Calculated properties

crystal & space group & method & colour CIELAB (L*) & colour CIELAB (a*) & colour CIELAB (b*) & colour CIELAB (C*) \\
\hline
Pd8Zn2As & Immm & r2SCAN meta-GGA & 82 & 0.00 & 5 & 5 \\